We ran r2SCAN+rVV10 on ZrO2:Y (Pca2₁, 6.25% cation-site substitution, 1.56% of O sites vacant for charge balance) (biaxially strained (-1%) (111) film, single Zr30Y2O63 SQS, coherent polarization reversal through the tetragonal structure) and found that its mean anion displacement between the two polarization states, relative to the cations is 0.541 angstrom and its effective charge per anion over the polarization reversal path is -1.97 e.
When polar orthorhombic (Pca21) Hf0.5Zr0.5O2 with Sc on 6.25% of the cation sites and compensating vacancies on 1.56% of the O sites ((001) film at +3% biaxial strain, one quasi-random Hf15Zr15Sc2O63 cell, uniform polarization reversal with the polar and spacer layers swapping roles) is calculated with r2SCAN+rVV10, the mean anion displacement between the two polarization states, relative to the cations is 0.459 angstrom and the effective charge per anion over the polarization reversal path is -1.82 e.
When HfO2:(V,N) in the polar Pca2₁ phase, 3.12% cation-site V and 1.56% anion-site N (σ = 0, Hf31VO63N SQS (one configuration), homogeneous P reversal through P4_2/nmc) is calculated with r2SCAN+rVV10 (remark: the tetragonal structure is distorted), the mean anion displacement between the two polarization states, relative to the cations is 0.550 angstrom and the effective charge per anion over the polarization reversal path is -1.94 e.
When w-AlN:In with In at 16.7% of cation sites ((0001)-oriented film at -2% epitaxial strain, biaxial, one Al40In8N48 special quasirandom structure, uniform switching through the hexagonal layered (h-BN-type) phase) is calculated with r2SCAN+rVV10, the mean anion displacement between the two polarization states, relative to the cations is 1.291 angstrom and the effective charge per anion over the polarization reversal path is -2.92 e.
When Hf0.5Zr0.5O2:Mg (Pca2₁, 3.12% cation-site substitution, 1.56% of O sites vacant for charge balance) (biaxially strained (+1%) (111) film, single Zr16Hf15MgO63 SQS, coherent polarization reversal through the tetragonal structure) is calculated with r2SCAN+rVV10 (remark: the tetragonal structure is distorted), the mean anion displacement between the two polarization states, relative to the cations is 0.519 angstrom and the effective charge per anion over the polarization reversal path is -1.96 e.
When polar orthorhombic HfO2 (Pca2₁) with N on 6.25% of anion sites, charge-compensated by vacancies on 3.12% of O sites (homogeneous switching, Pca2_1 → Pbcm → Pca2_1 with O crossing the cation planes, stress-free Hf32O58N4 cell) is calculated with r2SCAN+rVV10, the mean anion displacement between the two polarization states, relative to the cations is 0.784 angstrom and the effective charge per anion over the polarization reversal path is -2.10 e.
We ran r2SCAN+rVV10 on Hf0.5Zr0.5O2:Yb (Pca2₁, 6.25% cation-site substitution, 1.56% of O sites vacant for charge balance) (σ = 0, Hf15Zr15Yb2O63 SQS (one configuration), homogeneous P reversal through Pbcm, O anions traversing the metal planes) and found that its mean anion displacement between the two polarization states, relative to the cations is 0.704 angstrom and its effective charge per anion over the polarization reversal path is -2.02 e.
When Hf0.5Zr0.5O2:Ca (Pca2₁, 3.12% cation-site substitution, 1.56% of O sites vacant for charge balance) ((111)-oriented film at -3% epitaxial strain, biaxial, one Zr16Hf15CaO63 special quasirandom structure, uniform switching through the Pbcm phase, oxygen ions passing through the cation planes) is calculated with r2SCAN+rVV10, the mean anion displacement between the two polarization states, relative to the cations is 0.660 angstrom and the effective charge per anion over the polarization reversal path is -2.01 e.
We ran r2SCAN+rVV10 on (Zn, Ti)-codoped w-GaN with Zn on 4.17% and Ti on 4.17% of cation sites (σ = 0, Ga44Zn2Ti2N48 SQS (one configuration), homogeneous P reversal, wurtzite → h-BN-like → inverted wurtzite) and found that its mean anion displacement between the two polarization states, relative to the cations is 1.272 angstrom and its effective charge per anion over the polarization reversal path is -2.97 e.
When HfO2:Sr (Pca2₁, 3.12% cation-site substitution, 1.56% of O sites vacant for charge balance) ((001)-oriented film at -2% epitaxial strain, biaxial, one Hf31SrO63 special quasirandom structure, uniform switching through the Pbcm phase, oxygen ions passing through the cation planes) is calculated with r2SCAN+rVV10, the mean anion displacement between the two polarization states, relative to the cations is 0.670 angstrom and the effective charge per anion over the polarization reversal path is -1.98 e.
We ran r2SCAN+rVV10 on Lu/Ta co-substituted Pca2₁ ZrO2 (Lu on 6.25% of cation sites, Ta on 6.25% of cation sites) (σ = 0, Zr28Lu2Ta2O64 SQS (one configuration), homogeneous P reversal through P4_2/nmc) and found that its mean anion displacement between the two polarization states, relative to the cations is 0.573 angstrom and its effective charge per anion over the polarization reversal path is -1.97 e.
When w-AlN:Er with Er at 50% of cation sites (σ = 0, Al24Er24N48 SQS (one configuration), homogeneous P reversal, wurtzite → h-BN-like → inverted wurtzite) is calculated with r2SCAN+rVV10, the mean anion displacement between the two polarization states, relative to the cations is 0.954 angstrom and the effective charge per anion over the polarization reversal path is -3.07 e.
We ran r2SCAN+rVV10 on polar orthorhombic Hf0.5Zr0.5O2 (space group Pca2₁) (biaxially strained (-1%) (001) film, single Hf16Zr16O64 SQS, coherent polarization reversal through the tetragonal structure) and found that its mean anion displacement between the two polarization states, relative to the cations is 0.591 angstrom and its effective charge per anion over the polarization reversal path is -2.00 e.
We ran r2SCAN+rVV10 on HfO2:Ca (Pca2₁, 3.12% cation-site substitution, 1.56% of O sites vacant for charge balance) (ε = -3% (biaxial), (111) film, Hf31CaO63 SQS supercell, uniform P reversal, spacer and polar layers trading places) and found that its mean anion displacement between the two polarization states, relative to the cations is 0.568 angstrom and its effective charge per anion over the polarization reversal path is -1.96 e.
When ZrO2:Sc (Pca2₁, 6.25% cation-site substitution, 1.56% of O sites vacant for charge balance) ((001)-oriented film at +3% epitaxial strain, biaxial, one Zr30Sc2O63 special quasirandom structure, uniform switching through the Pbcm phase, oxygen ions passing through the cation planes) is calculated with r2SCAN+rVV10, the mean anion displacement between the two polarization states, relative to the cations is 0.774 angstrom and the effective charge per anion over the polarization reversal path is -2.09 e.
We ran r2SCAN+rVV10 on Hf0.5Zr0.5O2:Gd (Pca2₁, 6.25% cation-site substitution, 1.56% of O sites vacant for charge balance) ((111)-oriented film at 0% epitaxial strain, biaxial, one Hf15Zr15Gd2O63 special quasirandom structure, uniform switching through the Pbcm phase, oxygen ions passing through the cation planes) and found that its mean anion displacement between the two polarization states, relative to the cations is 0.702 angstrom and its effective charge per anion over the polarization reversal path is -2.02 e.